First-principles data

At the RPBE//rev-vdW-DF2 level, SiH2Cl2* → SiHCl2* + H* on the Si-terminated TaSi2(10-12) surface with 3.9 N(CH3)2/nm² preadsorbed (slab area 1.53 × 10⁻¹⁴ cm² per cell) (remark: not checked against measurements; an adsorbed state may be short-lived; it may split as it lands; the layer rearranges into a higher form than its reference, and a lower one may exist; the surface itself rearranges) shows an energy of reaction with all species adsorbed separately of 0.98 eV.
At the rev-vdW-DF2 level, AlH2Cl* → AlH2* + Cl*, Al/Cu-terminated η2-CuAl(001), axes b < c < a (remark: this method puts whole depositions too far uphill) shows an energy of reaction with all species adsorbed separately of 0.02 eV.
At the optB88-vdW//rev-vdW-DF2 level, the dissociation of adsorbed CH3NC(CH3)NCH into adsorbed CH3NC(CH3)N and CH on the Al-terminated NiAl(100) surface (remark: not checked against measurements) shows an energy of reaction with all species adsorbed separately of -1.40 eV.
At the r2SCAN+rVV10 level, the reaction Se-Se + H2O → Se-OH + H-Se of one molecule with one Se-Se bond in As2Se3 with an amorphous structure (at a representative 2.31 Å bond whose attacked Se binds 1 Se and 1 As and whose leaving Se binds 1 Se and 1 As at 103° to the bond) (remark: this method missed its lab check on reaction energies; a learned potential made the glass) shows a net reaction energy E_rxn (reference: molecule in vacuum and empty glass matrix, negative values favorable) of 1.02 eV.
According to RPBE//rev-vdW-DF2, the reaction Rh(CH2CHCHCH2)(Cp)* → Rh(cyclo[CCHCHCHCH])(CH2CHCHCH2)* + H* on Rh(100) (remark: this method puts whole depositions too far uphill; an adsorbate's ring lies on the surface, and has nearly left its metal) has an energy of reaction with all species adsorbed separately of -0.80 eV.
According to rev-vdW-DF2, the surface step AlH(CH3)2Cl* + TiCl3* → Ti(CH3)Cl3* + AlH(CH3)Cl* on the aluminum-terminated (110) face of Al3Ti (remark: this method puts whole depositions too far uphill) has an energy of reaction with all species adsorbed separately of -0.45 eV.
At the rev-vdW-DF2 level, the surface step MoH2* + H* → MoH* + H2* on the Mo/Si-terminated (110) surface of tetragonal MoSi2 (remark: this method puts whole depositions too far uphill) shows an energy of reaction with all species adsorbed separately of 0.62 eV.
According to HSE06-D3(BJ)//r2SCAN+rVV10, the ligand transfer F* + CCl4 → Cl* + CFCl3, which hands Cl to a top Hf atom (originally bonded to 5 F and 3 O) on fluorinated (-111) facet of m-HfO2 carrying 18.3 F per square nanometre (periodic surface cell, 1.31 nm² in area) (remark: not checked against measurements; other bonds change too; the product has a lower form; the starting site has a lower form; the surface is metastable, as it has a lower form) has a net reaction energy including product desorption, relative to the separated reactants of 0.91 eV and a desorption energy of the product molecule of 0.55 eV.
According to rev-vdW-DF2, the step in which adsorbed OC(O)CHC(O)O and adsorbed O react to give adsorbed OC(O)CC(O)O and adsorbed OH on Pt(111) (remark: not checked against measurements) has an energy of reaction with all species adsorbed separately of 0.12 eV.
According to RPBE//rev-vdW-DF2, the reaction cyclo[CH2CH2CH2CHCH]* → cyclo[CH2CH2CHCHCH]* + H* on Ir(100) (remark: not checked against measurements) has an energy of reaction with all species adsorbed separately of -0.26 eV.
At the optB88-vdW//rev-vdW-DF2 level, the reaction HI* → H* + I* on Ru(0001) precovered with 1.9 (Cp) per nm² (1.59 nm² cell) (remark: not checked against measurements) shows an energy of reaction with all species adsorbed separately of -2.25 eV.
At the r2SCAN+rVV10 level, the reaction Hf-O + HBr → Hf-Br + H-O of one molecule with one Hf-O bond in amorphous HfSiO4 (at one 1.99 Å bond picked for a low transition state, with the attacked Hf bonded to 5 O, and the leaving O to 1 Si and 1 Hf at an angle of 109° to the bond) (remark: this method missed its lab check on reaction energies; a learned potential made the glass; other bonds change too; the search is unsure in glasses with a metal; the attacked bond doesn't fully break) shows a net reaction energy E_rxn (reference: molecule in vacuum and empty glass matrix, negative values favorable) of -0.81 eV.
At the rev-vdW-DF2 level, the dissociation of adsorbed CH3CCH2N(CH3)CH3 into adsorbed N(CH3)2 and CH3CCH2 on the Al-terminated Ni2Al3(10-11) surface (remark: not checked against measurements) shows an energy of reaction with all species adsorbed separately of -0.58 eV.
According to rev-vdW-DF2//r2SCAN+rVV10, the etch step *Ga + *NH2 + HBr(g) → *Ga-Br + NH3(g) (HBr turning NH2 into NH3; once the site has reacted with 2 HBr) on bare GaN(10-10) slab (simulation box with 0.99 nm² in-plane area) (remark: not checked against measurements) has an energy of the separated products relative to the separated reactants of 0.25 eV.
At the rev-vdW-DF2 level, the reaction Hf(CpH)(NH2)Cl* → Hf(CpH)Cl* + NH2* on Hf/N-terminated HfN(100) (remark: this method puts whole depositions too far uphill) shows an energy of reaction with all species adsorbed separately of 0.89 eV.
According to RPBE//rev-vdW-DF2, decomposition of adsorbed CH3N(CH)CH to adsorbed CH3NCH and adsorbed CH on Al/Ru-terminated RuAl(110) (remark: not checked against measurements) has an energy of reaction with all species adsorbed separately of -0.89 eV.
According to rev-vdW-DF2, SiBr(a) + H(a) → HBr(a) + Si(a) on W(110) (remark: not checked against measurements) has an energy of reaction with all species adsorbed separately of 1.63 eV.
At the r2SCAN+rVV10 level, the reaction Si-CH3 + HBr → Si-Br + CH4 of one molecule with one Si-CH3 bond in organosilica glass (SiCOH) with equimolar CH3 and Si (model composition Si22C22O33H66) (minimum over the sampled bonds of this type) (remark: this method missed its lab check on reaction energies; the glass is a bond-switching model) shows a reaction energy E_rxn (w.r.t. the isolated molecule and bare glass, by-product outgassed, negative if downhill) of -1.20 eV.
According to optB88-vdW//rev-vdW-DF2, the reaction Ti(cyclo[CCHCHCHCH])(CH3)2(Cp)* → Ti(CH3)2(Cp)* + cyclo[CCHCHCHCH]* on Si-terminated TiSi(210) (axes b < c < a) (remark: this method puts whole depositions too far uphill; an adsorbate's ring lies on the surface, and has nearly left its metal) has an energy of reaction with all species adsorbed separately of -0.66 eV.
At the r2SCAN on r2SCAN+rVV10 geometries level, the reaction Ta-O + H2S → Ta-SH + H-O of one molecule with one Ta-O bond in Ta2O5 with an amorphous structure (attack at the Ta of one TaO6 unit, 1.87 Å bond taken as typical, leaving O shared by 2 Ta with a bridging angle of 135°) (remark: the same calculation in r2SCAN+rVV10 missed its lab check on reaction energies; a learned potential made the glass; other bonds change too; the search is unsure in glasses with a metal; the molecule splits at another bond first; the attacked bond doesn't fully break) shows a net reaction energy E_rxn (reference: molecule in vacuum and empty glass matrix, negative values favorable) of 1.81 eV.
At the r2SCAN+rVV10//rev-vdW-DF2 level, SiI3OCH(CH2N(CH3)2)(CH3)(ads) → SiI2OCH(CH2N(CH3)2)(CH3)(ads) + I(ads) on NiSi(010) with Ni/Si termination (axes b < a < c) (remark: not checked against measurements; the surface itself rearranges) shows an energy of reaction with all species adsorbed separately of -1.89 eV.
At the RPBE//r2SCAN+rVV10 level, the reaction O-AlMeCl* + OH → O-AlMe(OH)* + Cl (ligand's substitution by a radical; following O-H* + AlMe2Cl → O-AlMeCl* + CH4; the grafted Al is bonded to one O and one OH of the surface) on α-cristobalite SiO2(101) with 4.9 single silanols per nm² (1.63 nm² cell) (remark: not checked against measurements) shows an overall reaction energy, from separated reactants to separated products of -0.58 eV, an E_rxn with the gaseous product still adsorbed, relative to the separated reactants of -0.77 eV and a desorption energy E_des (gaseous product) of 0.19 eV.
According to rev-vdW-DF2//r2SCAN+rVV10, the etch step O3(g) → O (on 1 S) + O2 (near the surface, with no covalent bond to it) (O3 breaking its O-O bond) on WS2 monolayer (periodic surface cell, 1.39 nm² in area) (remark: not checked against measurements; its electronic state is in doubt) has a reaction energy from the separated reactants to the product of -1.81 eV.
At the r2SCAN+rVV10//rev-vdW-DF2 level, the reaction CH3NCH2* → CH3N* + CH2* on Al/Cu-terminated θ-CuAl2(101) (remark: not checked against measurements) shows an energy of reaction with all species adsorbed separately of -0.24 eV.
At the r2SCAN+rVV10 level, the etch step (*Ge)(*Si)(*SiH)GeH + F2(g) → (*Si)(*SiH)GeHF + *GeF (F2 breaking the Ge-Ge back bond) on H-terminated Si0.5Ge0.5(100)-(2×1) with one H per dimer atom (at the Ge initially bonded to H (1.54 Å), Si (2.40 Å), Si (2.46 Å) and Ge (2.44 Å), breaking its 2.44 Å bond, 1.22 nm² cell) (remark: not checked against measurements; one random arrangement of the alloy) shows a reaction energy from separated reactants to product of -5.48 eV.
According to rev-vdW-DF2//r2SCAN+rVV10, the ligand transfer O* + COF2 → O-COF* + F*, which hands F to a top Zr atom (originally bonded to 6 O) on m-ZrO2(-111), clean surface (periodic surface cell, 1.33 nm² in area) (remark: not checked against measurements; the ligand ends on another atom) has a reaction energy from the separated reactants to the product of -2.60 eV.
At the r2SCAN+rVV10 level, the reaction Al-O + CH3OH → Al-OCH3 + H-O of one molecule with one Al-O bond in LaAlO3 with an amorphous structure (attack on Al with 4 O ligands, at one bond of length 1.72 Å selected for a low TS, leaving O attached to 1 Al and 2 La at 103° and 143° relative to the bond) (remark: this method missed its lab check on reaction energies; a learned potential made the glass; other bonds change too; the search is unsure in glasses with a metal; the attacked bond doesn't fully break) shows a net reaction energy E_rxn (reference: molecule in vacuum and empty glass matrix, negative values favorable) of 0.47 eV.
At the r2SCAN on r2SCAN+rVV10 geometries level, the reaction Ge-Ge + H2O → Ge-OH + H-Ge of one molecule with one Ge-Ge bond in amorphous GeSe (lowest found in a search over such bonds) (remark: the same calculation in r2SCAN+rVV10 missed its lab check on reaction energies; a learned potential made the glass) shows a net reaction energy E_rxn (reference: molecule in vacuum and empty glass matrix, negative values favorable) of 0.30 eV.
According to rev-vdW-DF2 on r2SCAN+rVV10 geometries, the reaction B-C + CH3OH → B-OCH3 + H-C of one molecule with one B-C bond in H-containing amorphous SiBCN (8 at.% H, simulated as Si28B24N54C8H10) (local environment of one bond selected as typical: 1.6 Å long, 2 N and 1 C on the attacked B, 2 B and 2 Si on the outgoing C, whose other bonds lie at 92°, 118° and 121° to it) (remark: the same calculation in r2SCAN+rVV10 missed its lab check on reaction energies; the glass is a bond-switching model; this glass's gap and easiest reactions may be those of defects) has a net reaction energy E_rxn (reference: molecule in vacuum and empty glass matrix, negative values favorable) of 1.58 eV.
According to rev-vdW-DF2, the reaction OH* → H* + O* on Al/Rh-terminated RhAl(110) precovered with 5.9 Al(CH3) per nm² (1.01 nm² cell) (remark: not checked against measurements; the surface itself rearranges; an adsorbed state may be short-lived) has an energy of reaction with all species adsorbed separately of 1.28 eV.
According to RPBE//r2SCAN+rVV10, the reaction Si3H8(g) → Si2H5* + SiH3* (dissociative adsorption; Si2H5 goes to the Ge atom and SiH3 to the Sn atom) at the two atoms of one dimer (bare Ge and bare Sn) on otherwise H-covered Ge(001)-2×1 (2.56 nm² cell) (remark: not checked against measurements; one fragment hasn't reached its own site; other bonds change too) has a reaction energy relative to the separated reactants of 0.83 eV.
According to r2SCAN on r2SCAN+rVV10 geometries, the reaction Si-O + HCl → Si-Cl + H-O of one molecule with one Si-O bond in amorphous Al2SiO5 (at one 1.57 Å bond picked for a low transition state, with the attacked Si bonded to 4 O, and the leaving O to 1 Si and 1 Al at an angle of 134° to the bond) (remark: the same calculation in r2SCAN+rVV10 missed its lab check on reaction energies; a learned potential made the glass; other bonds change too; the search is unsure in glasses with a metal; the attacked bond doesn't fully break; includes a lasting rearrangement of the glass) has a net reaction energy E_rxn (reference: molecule in vacuum and empty glass matrix, negative values favorable) of 0.51 eV.